First-principles data

Si(100)-(2×1), with one Cl on each dimer atom, etch step (*Si)2(*SiCl)SnCl + HCl(g) → (*Si)2SnCl2 + *SiHCl (HCl breaking the Sn-Si dimer bond; Sn in place of the reacting Si atom), 1.18 nm² cell by rev-vdW-DF2//r2SCAN+rVV10 (remark: r2SCAN+rVV10 missed its lab check on barriers) -> intrinsic activation barrier (referenced to the adsorbed reactants) 1.50 eV, ETS (relative to separated reactants) 1.30 eV, Ea,rev 1.17 eV
4H-SiC(0001) with 1 ML of OH (one atop each surface Si), reaction Ru(tmm)(CO)3 → Ru(tmm)(CO)2* + CO (Ru(tmm)(CO)3 = tricarbonyl(trimethylenemethane)ruthenium), supercell area of 0.98 nm² by r2SCAN+rVV10 (remark: this method missed its lab check on barriers; a higher saddle may lie on the way; on the hexagonally stacked one of this polytype's two terraces) -> ΔE‡ (from the adsorbed state) 1.87 eV, apparent activation energy relative to the separated reactants 1.37 eV
(0001)-oriented Ru with a (2×2) superstructure of hcp-bound O (one O per four surface Ru atoms), reaction MoOCl4 → MoCl4* + O*, supercell area of 1.01 nm² by optB88-vdW//r2SCAN+rVV10 (remark: r2SCAN+rVV10 missed its lab check on barriers; a higher saddle may lie on the way) -> ΔE‡ (from the adsorbed state) 0.75 eV, apparent activation energy relative to the separated reactants -2.22 eV
hydroxylated α-cristobalite SiO2(101) (4.9 OH/nm², single silanols), etch step (*O)2TiF2 + HF(g) + H2O(g) → (*O)TiF3 + *OH + H2O(g) (HF breaking the Ti-O back bond, with H2O as the proton's relay; once the site has reacted with 1 HF; Ti in place of the reacting Si atom; the site also has a dative bond to *OH), in-plane cell area of 1.63 nm² by r2SCAN+rVV10 (remark: this method missed its lab check on barriers) -> intrinsic activation barrier (referenced to the adsorbed reactants) 0.66 eV, ETS (relative to separated reactants) -0.83 eV, energy barrier for the back reaction from the adsorbed product complex 0.15 eV, overall activation energy (maximum energy rise from any state to any later state, desorption included) 1.00 eV
clean Si(001)-2×1, reaction Ge (second layer) + Si (top layer) → Ge (top layer) + Si (second layer) (direct exchange between the top two layers; the two bonded atoms swap places directly, with no adatom or vacancy to help), 2.36 nm² cell by r2SCAN+rVV10 (remark: not checked against measurements; a bare dimer is flat rather than buckled in some state) -> ΔE‡ 1.66 eV, Ea,rev 1.81 eV
a-Si3N4 slab terminated by NH2 (4.3 nm⁻²) and NH (4.3 nm⁻²), reaction N-H* + Hf(NO3)4 → N-Hf(NO3)3* + HNO3, supercell area of 1.16 nm² by optB88-vdW//r2SCAN+rVV10 (remark: r2SCAN+rVV10 missed its lab check on barriers; crowded by its periodic images; its edge-sharing tetrahedra may be unusually reactive; one patch of a glass that a learned potential made; the slab has a lower form) -> ΔE‡ (from the adsorbed state) 1.08 eV, apparent activation energy relative to the separated reactants -0.82 eV
AlN(0001) with every outermost Al atom capped, 75% by NH2 and 25% by NH3, reaction N-H* + Mo(MeCp)(CO)2(NO) → N-Mo(CO)2(NO)* + MeCpH (Mo(MeCp)(CO)2(NO) = dicarbonyl(methylcyclopentadienyl)(nitrosyl)molybdenum), supercell area of 1.00 nm² by optB88-vdW//r2SCAN+rVV10 (remark: r2SCAN+rVV10 missed its lab check on barriers; a higher saddle may lie on the way; the polar slab has an unscreened field) -> ΔE‡ (from the adsorbed state) 2.90 eV, apparent activation energy relative to the separated reactants 2.08 eV
amorphous Al2O3 surface bearing 7.2 OH groups per nm², reaction HfCpCl3 → Hf(C5H5)Cl2* + Cl* (with one of the surface's OH pulled off it and onto the Hf in the product's settled form; HfCpCl3 = trichloro(cyclopentadienyl)hafnium), supercell area of 1.11 nm² by rev-vdW-DF2//r2SCAN+rVV10 (remark: r2SCAN+rVV10 missed its lab check on barriers; includes a surface proton's move; one patch of a glass that a learned potential made; other bonds change too; the saddle may be that of another motion; the slab has a lower form) -> ΔE‡ (from the adsorbed state) 0.91 eV
clean C54-TiSi2(001), reaction H2 → H* + H*, supercell area of 1.57 nm² by optB88-vdW//r2SCAN+rVV10 (remark: r2SCAN+rVV10 missed its lab check on barriers; the slab has a lower form) -> ΔE‡ (from the adsorbed state) 0.44 eV, apparent activation energy relative to the separated reactants 0.07 eV
amorphous HfO2 surface bearing 6.7 OH groups per nm², reaction O-H* + RuO4 → O-RuO3(OH)*, supercell area of 1.19 nm² by r2SCAN+rVV10 (remark: this method missed its lab check on barriers; a structure isn't fully relaxed; one patch of a glass that a learned potential made) -> ΔE‡ (from the adsorbed state) 1.33 eV